First-principles data

crystal & space group & method & E_form [eV atom⁻¹] \\
\hline
Pt₂HfSe₃Te₃ & P31m, No. 157 & r2SCAN+D3(BJ) & -0.6 \\